Simulation summary

TiGeO4 (No. 82), -0.75% biaxial strain in the (001) plane; DFT-PBEsol; electron effective mass: 1.94 m_e
ordered Ge0.875Si0.125 (No. 115), -2.4% biaxial strain in the (001) plane, other dimensions held; DFT-PBEsol (remark: doubtful: the gap is so narrow that the bands may be inverted); electron effective mass: 0.11 m_e